Simulation summary

diamond cubic silicon, substitutional Pd dopant, charge +1, spin 1/2, about C3v symmetry, nucleus: Si with 4 Si at 2.34 to 2.35 Å, 2.34 Å from the atom with the most spin, mean of 3 alike by DD-PBE0 on HSE06 geometries (remark: the isotropic part lacks core polarization) => isotropic hyperfine constant a(²⁹Si) 3.08 MHz, anisotropic part b of the silicon-29 hyperfine interaction (where A∥ = a + 2b) -1.64 MHz